Computed values

Task: estimate the AM05 result for BaSrNb2O6 (space group Fm-3m, no. 225) (at 7.5 GPa).
Answer: lowest optical phonon frequency at Γ (imaginary shown as negative) 82.57 cm-1

Q: What does DFT-PBEsol give for Nb2TiCN2 (space group I4/mmm)?
A: The electronic density of states near the Fermi level (within about 0.2 eV) is 0.385 states/eV per atom, the isotropic shear modulus μ (Hill approximation) is 167.8 GPa, the Young's modulus (Voigt–Reuss–Hill average) is 423.2 GPa, the elastic tensor component C11 is 552.0 GPa, the elastic tensor component C12 is 276.3 GPa and the elastic tensor component C13 is 132.5 GPa.